Calculated properties

[HSE06] HfO2 in Pca21, F on O's site next to Y on Hf's site, charge -1, spin 1/2, on the O site with 3 Hf at a mean 2.10 Å, about C1 symmetry, nucleus: Y with 7 O at 2.14 to 2.91 Å and 1 F at 2.36 Å, part of the defect, 3.88 Å from the atom with the most spin (remark: hardly checked against measurements for such a metal; this charge is never the stable one; the electron may be partly the host's own; the isotropic part lacks core polarization): ⁸⁹Y hyperfine A-tensor eigenvalue of smallest magnitude = -0.14 MHz, ⁸⁹Y HFC principal value (middle in magnitude) = -0.20 MHz, largest-magnitude principal value of the ⁸⁹Y hyperfine tensor = -0.47 MHz
[HSE06] cubic Y2O3 in Ia-3, #206, complex formed by H at an interstitial site and a native O interstitial, charge 0, spin 1/2, about C1 symmetry, nucleus: Y with 7 O at 2.25 to 2.38 Å, 2.26 Å from the atom with the most spin (remark: this charge is never the stable one; the isotropic part lacks core polarization): ⁸⁹Y hyperfine A-tensor eigenvalue of smallest magnitude = 7.39 MHz, ⁸⁹Y HFC principal value (middle in magnitude) = 8.61 MHz, largest-magnitude principal value of the ⁸⁹Y hyperfine tensor = 9.09 MHz